{"compound": "indium gallium zinc oxide", "space_group": "P2/m, #10", "system": "Al–N complex (Al(Zn)–N(O)), Ga and Zn ordered in rows, charge +1, spin 1/2, on the O site with 2 Ga and 2 Zn at a mean 2.03 Å, about Cs symmetry, nucleus: Ga with 4 O at 1.87 to 2.17 Å and 1 N at 1.96 Å, 1.96 Å from the atom with the most spin, mean of 2 alike", "method": "hybrid DFT (HSE06)", "e²qQ/h for ⁶⁹Ga [MHz]": 12.8, "η_Q": 0.78, "∫(ρ↑ − ρ↓) dV over the atom's Voronoi cell [electrons]": -0.008, "net s-electron spin within the atom's projector augmented-wave sphere [electrons]": -0.006, "net p-electron spin within the atom's projector augmented-wave sphere [electrons]": -0.009, "d-projected spin magnetization within the atom's PAW sphere [electrons]": 0.003}